Simulation summary

When a nearest-neighbor Zr_Si–S_O pair in alpha-quartz silicon dioxide (P3_221) (total magnetic moment 0 μB for q = +2 and 1 μB for q = +1, metastable configuration at q = +1) is calculated with r2SCAN (remark: it has rearranged away from the named sites; this method missed its lab check), the transition level ε(1+/2+) measured from the VBM is 0.54 eV and the transition level ε(1+/2+) measured down from the CBM is 6.06 eV.